DFT results

[ωB97X-D3(BJ)] gaseous Se(NHMe)(NEtMe), name: (ethylmethylamido)(methylamido)selenium: shortest Se-N distance (center to ligand) = 1.820 Å, longest Se-N distance (center to ligand) = 1.829 Å, N-Se-N angle = 108 degrees